Compound  Case  Method  Remark  Ground-state charge state in the p-type limit (E_F at the Si VBM) [e]  Stable charge state with the Fermi level at the conduction band minimum of Si [e]
ordinary Si–Si bond with additional H in the vicinity of the interface of SiO2 with (001) silicon (model 2)  1.9 Å from interface 1 on the Si side  HSE  one site in one model; shallow levels aren't counted; the passivant doesn't stay bonded at the defect; the defect moves or rebonds away from this site; includes a wider rearrangement of the stack  1  -1
interstitial H near the interface of HfO2/SiO2 on Si(001)  6.5 Å into the Si from interface 1, the upper (001) face of Si against SiO2, bonded to 2 Si at charge +1, bonded to 1 Si at charge -1  HSE  one site in one model; shallow levels aren't counted; its depth differs with its charge  1  -1